DFT results

a free-standing (111) film of 6 cation layers cut from monoclinic (P21/c) HfO2, bare, doped with 2 Gd for Hf and 1 O vacancy per 49 Å² cell, dopants in the middle layers; r2SCAN+rVV10 (remark: not checked against measurements); average effective coordination number of Gd: 6.25; mean gadolinium bond length ⟨d⟩: 2.284 Å; mean QTAIM charge of Gd: 2.11 e; Gd–Gd nearest-neighbour separation: 3.59 Å; minimum Gd–oxygen vacancy separation: 1.91 Å; bond-vector change averaged over bonds far from the dopants: 0.06 Å